sinoite (Si2N2O), Al–N complex (Al_{Si}–N_{O}), lowest-energy configuration for each charge state / HSE06 (remark: the pair may not be bound; the supercell may bias an open shell's anisotropy; not checked against measurements) / lowest principal value of the force dipole tensor at defect charge q = -1, Fermi level at the top of the valence band (positive when it dilates the crystal) 7.7 eV / middle eigenvalue of the elastic dipole tensor, charge state -1, E_F at the valence band maximum (positive for lattice expansion) 9.9 eV / highest principal component of the elastic dipole tensor, P_max (charge state -1, Fermi level at the valence band maximum, positive for expansion of the host) 13.3 eV
gas-phase dissociative electron attachment e⁻ + V(SMe)4 → V(SMe)3 + SMe⁻ / ωB97M-V//ωB97X-D3(BJ) (remark: not checked against measurements; far from the other functionals) / thermochemical reaction threshold ΔE(0 K) 0.53 eV
Cu2Al3 (space group P-3m1, no. 164), free-standing [0001] nanowire (d = 0.86 nm), modeled as a periodic Al12Cu8 cell of 20 atoms / RPBE on rescaled r²SCAN geometries / N(E_F) 0.222 states/(eV atom)
4H-SiC, S–N complex (S_{C}–N_{i}), at a hexagonal (h) C lattice site, total spin moment 1 μB in the 0 charge state and 0 μB in the -1 charge state, a metastable rather than ground state in the 0 charge state / DD-r²SCAN (remark: one charge is never the lowest (negative U)) / (-/0) acceptor level above the valence band 1.64 eV / (-/0) acceptor level below the conduction band 1.86 eV
polar o-HfO2 co-doped with cation-site Gd (6.25%) and anion-site F (3.12%), zero external stress, single Hf30Gd2O62F2 SQS cell, concerted ferroelectric switching via tetragonal geometry / r²SCAN+rVV10 (remark: the tetragonal structure is distorted; 4f levels left out) / transition-state volume per cation 33.75 Å3 / computed electronic band gap (at the transition state) 5.18 eV
bixbyite In2O3 (space group Ia-3, no. 206), C at the In position, In site with C2 symmetry, charge state +1, C relaxed off-site, resembling a vacancy-interstitial pair / r²SCAN + T-matrix (remark: not checked against measurements; the defect's scattering is probably a little low; a charged defect's resonance can depend on the cell's size; rough, as an atom is too loosely held to be harmonic) / lowest resonant phonon-scattering frequency, sharp or broad, from the scattering phase shifts 2.3 THz
bare Al(111), C atom (in C6H14N; bonded to H, N and 2 C; one of 2 alike) of the adsorbed product of the step SiH3(NiPr2) → SiH3* + NiPr2*, coverage 0.91 per nm² / r²SCAN ΔSCF on r²SCAN+rVV10 geometries (remark: not checked against measurements; the product may have lower forms) / core-level C 1s binding-energy shift (relative to C bonded to H, N and 2 C in gaseous SiH3(NiPr2), after adding the adsorbate-free surface's work function) -1.82 eV / initial-state part of the C 1s shift (relative to C bonded to H, N and 2 C in gaseous SiH3(NiPr2), after adding the adsorbate-free surface's work function) -0.04 eV / final-state (screening) part of the C 1s shift (relative to C bonded to H, N and 2 C in gaseous SiH3(NiPr2), after adding the adsorbate-free surface's work function) -1.78 eV
amorphous SiO2 with 4.1 F atoms/nm², surface Si atom (bonded to 4 O, and to N of the adsorbate; 3.1 Å below the adsorbate-free surface's top heavy atom) beside intact adsorbed BuNH2, coverage 0.69 × 10¹⁴ cm⁻² / r²SCAN+rVV10 (remark: one small patch, and a learned potential made the glass; the surface is metastable, as it has a lower form) / min. Si-O bond distance 1.67 Å / Si-O bond length (max) 1.71 Å / Si–N bond length to the adsorbate 1.91 Å
gaseous Ru(C6H6)(chd), name: (benzene)(1,3-cyclohexadiene)ruthenium / G0W0@ωB97X-D3(BJ)//ωB97X-D3(BJ) (remark: not checked against measurements) / ionisation energy of occupied level 25, counted from the highest, degenerate levels grouped 23.1 eV / ionisation energy of occupied level 26, counted from the highest, degenerate levels grouped 24.0 eV / ionisation energy of occupied level 27, counted from the highest, degenerate levels grouped 25.4 eV / ionisation energy of occupied level 28, counted from the highest, degenerate levels grouped 26.8 eV
the aqueous equilibrium [RuO(OH)4] + H3PO4 ⇌ [RuO2(H2PO4)(OH)(H2O)] + H2O, ligand, in any protonation state: phosphate / DLPNO-CCSD(T)/CBS//B3LYP-D4 plus ωB97M-V/SMD solvation with no outer waters (remark: not checked against measurements, and ωB97M-V/SMD's mean absolute error on binding constants is 9.3 log units; a closed shell was kept, though an open one is lower) / log K value for the reaction at 25 °C 4.1
reaction Ti(N(CH3)2)2Cl2* → Ti(CH3NCH2)(N(CH3)2)Cl2* + H* on Al-terminated γ-TiAl(110) precovered with 17.5 Al per nm², lateral cell area: 1.37 nm² / harmonic transition-state theory on rev-vdW-DF2 (remark: this method missed its lab check on clean surfaces' barriers; the barrier may be too high, as the path starts above the reactants' lowest state; the barrier may be too low, as DFT didn't follow the whole path; may be too fast, as any rise to the separated fragments isn't counted) / lg(k_fwd/s⁻¹) at 200 °C 6.1 / lg(k_fwd/s⁻¹) at 300 °C 7.3 / lg(k_fwd/s⁻¹) at 400 °C 8.2 / log10 of the reactive sticking probability at 300 °C -1.0
MgZnO2 (Pmc2₁) containing 6.6×10²⁰ cm⁻³ Mo dopants on Mg sites (Mo occupancy of 3.12% of the Mg sites), ordered alloy, periodic array of neutral dopants, at the undoped r2SCAN lattice, site symmetry 1, no spin-orbit coupling / LAK on r²SCAN geometries (remark: not checked against measurements; another form is close in energy, and other methods may prefer it) / lowest majority-spin CBM sublevel shift (doped minus undoped) -0.337 eV / spectral weight of the lowest-energy component of the split conduction band edge E_c for majority-spin electrons 20 % / dopant-induced energy shift of the second-lowest level arising from conduction-band-edge splitting in the majority-spin channel 0.020 eV / SW of the second-lowest conduction-band-edge sublevel, majority spin 78 %
the reaction Ru(acac)3* → Ru(acac)2* + acac* on Ru(0001) precovered with 13.2 Al per nm², 1.59 nm² cell, acac: acetylacetonate / r²SCAN+rVV10//rev-vdW-DF2 (remark: the same calculation in rev-vdW-DF2 missed its lab check on clean surfaces' barriers; the surface itself rearranges; the search may have missed a lower arrangement of the layer; DFT didn't follow the whole path; the clean surface's value is doubtful) / transition-state destabilization relative to the clean surface, both energies referenced to the gas (positive = less stable) 0.94 eV
single Ti atom adsorbed on free-standing monolayer 2H-WSe2 under −2% biaxial strain / rev-vdW-DF2 (remark: the same atoms are lower as another defect; not checked against measurements) / neutral formation energy referenced to hcp Ti 3.63 eV
H2 adsorbed on Rh(111) precovered with 7.9 NH per nm², 1.01 nm² cell / optB88-vdW//rev-vdW-DF2 (remark: the same calculation in rev-vdW-DF2 missed its lab check on clean surfaces; it may split as it lands; it binds differently on the clean surface) / shift in adsorption energy vs. the clean surface (positive if weaker) 0.27 eV
O on N's site near the interface of Al2O3 on GaN(0001), 1.1 Å into the GaN from interface 2, the N face, (000-1), of GaN against Al2O3, at a site bonded to 1 Al + 3 Ga / r2SCAN (remark: one site in one model; shallow levels aren't counted) / stable charge state q for E_F anywhere in the GaN band gap 1 e
H-capped Si(111) (every first-layer Si bearing a single H), ordered monolayer of the alkene C8H3F5 (Si-H* + R-CH=CH2 → Si-CH2CH2R*, R = pentafluorophenyl), areal density 3.13 nm⁻², 2-molecule supercell / rev-vdW-DF2 / mean count of surface attachment bonds 1 per molecule / mean bonding distance between carbon in the molecule and silicon in the surface 1.92 Å
amorphous Ga-Zn mixed oxide with a molar Ga-to-Zn ratio of 1:1, O atom (bonded to 2 Ga and 1 Zn; 3.20 Å from the defect) at an O vacancy (charge 0; the missing O was bonded to 1 Ga and 3 Zn; nearest metals Zn at 1.6 Å, Zn at 1.6 Å, Zn at 1.9 Å, Ga at 2.2 Å and Ga at 3.2 Å) / HSE06 on r²SCAN geometries (remark: such values missed their lab check; a learned potential made the glass) / electric quadrupole coupling constant C_Q of the O-17 nucleus 5.72 MHz
luzonite-type Ga3AlAs4, Ag at an interstitial site, alloy with ordered site occupancies / HSE06 (remark: a lower state may be missing; the guest may have taken a host atom's site; less sure for a partly filled d or f shell; this method missed its lab check) / (-/+) transition level above the valence band 1.51 eV / (-/+) transition level below the conduction band 0.16 eV
an extra Zr atom in amorphous HfO2, charge 0, mean over cells' lowest sites / PBEsol on r²SCAN geometries (remark: not checked against measurements; a learned potential made the glass; charge or spin leaves the guest in some cells; the glass settled further in some cells; this method may prefer other sites) / solution energy with bulk zirconium as the reference state 0.78 eV / solution energy with a gas-phase Zr atom as reference -6.00 eV
thermal Co ALD on Co(0001) with Co(tmeda)Cl2 as the precursor and (CH3)3CNH2 as the co-reactant, doses: 10 Pa for 2 s then 100 Pa for 10 s, with 5 s purges, tmeda: tetramethylethylenediamine / a mean-field microkinetic model on r²SCAN+rVV10//rev-vdW-DF2 (worse than guessing on published processes) (remark: this model missed its lab check; the model has no sink for the precursor's carbon, so any that stays limits growth; saturation is unsure, as dense layers rebuild the surface; no growth of Co, with solid C favoured; that may be false, as this functional puts deposition too far uphill) / net number of Co atoms deposited per unit area per cycle at 100 °C 0.00 atoms/nm² / net number of Co atoms deposited per unit area per cycle at 200 °C 0.00 atoms/nm² / net number of Co atoms deposited per unit area per cycle at 300 °C 0.00 atoms/nm² / net number of Co atoms deposited per unit area per cycle at 400 °C 0.00 atoms/nm²
paraguanajuatite (Bi2Se3), Mn at an interstitial site, best-case growth conditions for incorporation, μ_Mn = -1.26 eV with the elemental standard state as zero / r²SCAN+rVV10 with HSE06 band edges (remark: a lower state may be missing; the defect may not keep this charge in a larger cell; not checked against measurements) / formation energy at the VBM for charge state +4 -0.12 eV
CaF2 (space group Fm-3m, no. 225), La–O complex (La_{Ca}–O_{F}), charge 0, atom: Ca with 1 O at 2.31 Å and 7 F at 2.36 to 2.42 Å, 2.3 Å from the defect / PBEsol ΔSCF on r²SCAN geometries (remark: such values missed their lab check, which had only other elements) / binding-energy shift of the Ca 2p photoemission peak from its position in the defect-free material -0.56 eV
Ca/Ti co-substituted wurtzite Al0.67Sc0.33N with cation-site fractions of 8.33% Ca and 8.33% Ti, stress-free, Al24Sc16Ti4Ca4N48 SQS supercell, one configuration, monodomain / LDA (remark: not checked against measurements) / stiffness coefficient C11 273 GPa / stiffness coefficient C12 167 GPa / stiffness coefficient C13 141 GPa / stiffness coefficient C33 107 GPa / stiffness coefficient C44 105 GPa